Calculated properties

Cu2InAlS4 (I-4); DD-r²SCANH with spin-orbit coupling; DD-r2SCANH minimum direct gap minus fundamental gap 0.00 eV
W2AlRbO8 (P-3m1, trigonal); DD-r²SCANH with spin-orbit coupling; DD-r2SCANH minimum direct gap minus fundamental gap 0.00 eV